When an O self-interstitial in m-HfO₂ (net magnetization 0 μB (q = +2), 1 μB (q = +1)) is calculated with DD-r2SCAN (remark: a lower electronic state was found; such values missed their lab check), the vertical optical emission energy, conduction band to defect, charge +2 before capture is 1.28 eV.